Calculated properties

Within BEEF-vdW on rescaled rev-vdW-DF2 geometries, O diffusion into the Si-terminated NbSi2(10-12) surface (initial state: most stable subsurface site down to 2.15 Å, final state: most stable site 2.15–4.3 Å deep, moving atom: the most weakly adsorbed of 10 O per cell (9.8 nm⁻²), others remain adsorbed) (remark: not checked against measurements; the layer reconstructs the surface, and other reconstructions may be lower; metastable, as a structure with another adatom moved lies lower; not the effective barrier, as the route passes a lower minimum that would trap the atom) is found to have an energy of the saddle point relative to the starting site (without zero-point energy) of 3.33 eV.
Substitutional Se (Se_{C}) in diamond (carbon) (spin magnetic moments of 1 and 0 μB in charge states -1 and -2, respectively, metastable in charge state -1) was studied in DD-r²SCAN (remark: such values missed their lab check), where its vertical photoionization energy (electron release from charge -2) equals 1.10 eV and its vertical emission energy if radiative (hole capture at charge -2) equals 4.49 eV.
The Zr–Zr complex (Zr_{Si}–Zr_{Si}) in quartz (silicon(IV) oxide) (P3_221, #154) (lowest formation energy configuration for each q) was studied in HSE06 hybrid DFT (remark: the pair may not be bound; not checked against measurements), where its transition level above valence band (+1/0) equals 0.60 eV.
An O atom (bonded to 4 In; 3.00 Å from the defect) at an O vacancy with one H 3.7 Å away (charge -1; as H on metal; the missing O was bonded to 1 In and 2 Zn; the metals nearest to the vacant site are Zn at 1.7 Å, In at 1.8 Å, Zn at 1.8 Å, Zn at 3.0 Å and In at 3.4 Å) in In-Zn-O in the amorphous phase (In:Zn at. ratio 2:1) was studied in LAK on r²SCAN geometries (remark: such values missed their lab check; a learned potential made the glass; it may ionize in a larger cell; metals trap two of the electrons, and in HSE06 such forms are almost never as stable as charge +1), where its quadrupole coupling C_Q of ¹⁷O equals -1.89 MHz.
Within HISS, an O vacancy holding one H in amorphous In-Ti oxide (In:Ti = 5:1) (mean over sites) (remark: a learned potential made the glass; not checked against measurements; leaves out levels buried in the valence band, so may be too shallow; some of its traps are shallow in r2SCAN, and may ionise in a larger cell) is found to have a filled Kohn-Sham defect level relative to the conduction band minimum (charge -1) of -1.53 eV.
Within HSE06 ΔSCF, a Ga atom (bonded to 3 O at 1.82 to 1.96 Å and 1 N at 1.91 Å; bonded to the added N; 4.1 Å into the amorphous InGaZnO4 from the interface) at an O vacancy with added N (charge +1; 2.2 Å into the amorphous InGaZnO4 from the interface) in a stack of amorphous SiO2 on amorphous InGaZnO4 (model 2) (remark: atoms' shifts narrowly missed their lab check; one small model of the interface; includes a wider rearrangement of the stack; atoms move off their sites) is found to have a core-level Ga 2p binding-energy shift (relative to the same atom without the defect) of 0.43 eV.
The etch step (*N)2(*NH)SiF + HF(g) + H2O(g) → (*N)2SiF2···*NH2 + H2O(g) (HF adding across the Si-N back bond (to *NH), with H2O as the proton's relay; biaxially strained by -2%) on β-Si3N4(0001) with 6.0 NH2 and 6.0 NH per nm² (1.44 nm² cell) was studied in transition-state theory on RPBE//r²SCAN+rVV10 (remark: r2SCAN+rVV10 missed its lab check on barriers; other bonds change too), where its log10 of the rate constant of crossing the barrier in s⁻¹ (from the adsorbed state, 25 °C) equals -14.6, its log10 of the rate constant of crossing the barrier in s⁻¹ (from the adsorbed state, 250 °C) equals -3.1 and its log10 of the rate constant of crossing the barrier in s⁻¹ (from the adsorbed state, 600 °C) equals 3.0.
gaseous MnCl(CO)2 (name: dicarbonylchloromanganese) was studied in G0W0@ωB97X-D3(BJ)//ωB97X-D3(BJ) (remark: not checked against measurements), where its binding energy of occupied level 13 (counted from the highest, with levels of like energy grouped) equals 15.7 eV, its binding energy of occupied level 14 (counted from the highest, with levels of like energy grouped) equals 16.3 eV, its binding energy of occupied level 15 (counted from the highest, with levels of like energy grouped) equals 16.6 eV, its binding energy of occupied level 16 (counted from the highest, with levels of like energy grouped) equals 16.9 eV, its binding energy of occupied level 17 (counted from the highest, with levels of like energy grouped) equals 19.8 eV and its binding energy of occupied level 18 (counted from the highest, with levels of like energy grouped) equals 23.2 eV.
The In vacancy at the P core of the Lomer dislocation in cubic InP (indium monophosphide) (F-43m, #216) (Burgers vector 1/2⟨110⟩, line along ⟨110⟩, glide plane (001), core structure: 5/7 ring, one defect per 16.7 Å of line) was studied in r2SCAN meta-GGA (remark: this method missed its lab check in Si; includes the potential of a charged line, which depends on the cell; the crystal between the cell's cores is strongly sheared; a neighbour fills the vacancy at the core or in the bulk), where its binding energy to the dislocation (positive if they attract, Fermi level 0.37 eV above the valence band) equals 2.23 eV and its binding energy to the dislocation (positive if they attract, Fermi level 0.61 eV above the valence band) equals 2.23 eV.
An O atom (bonded to 1 Ga and 3 Zn; 3.01 Å from the defect) at an O vacancy with one H 2.3 Å away (charge -1; as H on metal; the missing O was bonded to 1 Ga and 3 Zn; the metals nearest to the vacant site are Zn at 1.3 Å, Ga at 1.5 Å, Zn at 2.0 Å, Zn at 2.4 Å and Zn at 3.5 Å) in Ga-Zn-O in the amorphous phase (Ga:Zn at. ratio 1:5) was studied in HSE06 on r²SCAN geometries (remark: such values missed their lab check; a learned potential made the glass; metals trap two of the electrons, and in HSE06 such forms are almost never as stable as charge +1), where its quadrupole coupling C_Q of ¹⁷O equals 2.58 MHz.
tetragonal (P42/nmc) Hf0.5Zr0.5O2 with Zn on 3.12% of the cation sites and compensating vacancies on 1.56% of the O sites (clamped to the polar phase's (001) plane at -2% biaxial strain, in its own lowest orientation, one quasi-random Zr16Hf15ZnO63 cell) was studied in HSE06 on r²SCAN+rVV10 geometries (remark: the same calculation in r2SCAN+rVV10 missed its lab check), where its energy relative to the polar Pca21 film equals 23.9 meV per formula unit.
polar orthorhombic Hf0.5Zr0.5O2 (space group Pca2₁) ((011) film, biaxial strain ε = 0%, one Hf16Zr16O64 quasirandom cell, lowest-lying unconstrained +P to −P path found, 32 f.u.) was studied in HSE06 on r²SCAN+rVV10 geometries, where its calculated band gap (at the transition state) equals 5.8 eV.
Within optB88-vdW on rev-vdW-DF2 geometries, an ordered monolayer of the phosphonic acid C12H27O3P (R-PO(OH)2 → RPO3* + H2, R = dodecyl) on bare NiAl(110) (3.46 molecules per nm², 2 per cell) (remark: this kind of calculation missed its lab check; such changes were mostly too negative; noisy by about 0.05 eV; the molecules pull a cation off the surface, and may etch it) is found to have a change in work function on coating of -1.28 eV.
The (20-23) surface plane of hexagonal Co (cobalt metal) (P6_3/mmc, #194) (non-reconstructed, misoriented from (10-11), terraces capped by a narrowly spaced plane pair, second most energetically favorable edge termination at the PBEsol level, its lowest-coordination site being Co with 7 nearest neighbors) was studied in LDA on rescaled PBEsol geometries (remark: not checked against measurements), where its surface energy equals 3.3 J/m². Experiment gives Co (phase not stated) a mean surface energy of 1.95 J/m² (at melting point).
Within HSE06 ΔSCF on r²SCAN+rVV10 geometries, an F atom (bonded to C; one of 6 alike) of intact adsorbed hexafluoroacetylacetone (enol) on a-Al2O3 (7.2 F/nm²) (0.90 nm⁻² coverage) (remark: its lab check passed, but had no case like this; one small patch, and a learned potential made the glass; the surface is metastable, as it has a lower form) is found to have a core-level F 1s binding energy (from the vacuum level of the adsorbate-free surface, calibrated to one measured line) of 694.77 eV.
Within HISS, substitutional Ga on an Al site near the amorphous Al2O3/amorphous InGa3Zn2O8 interface (d = 5.1 Å from interface 1 into a-Al2O3, local coordination 6 × O) (remark: one site in one model; the same calculation in HSE06 missed its lab check) is found to have a transition level above valence band of amorphous InGa3Zn2O8 (+1/0) of 1.49 eV.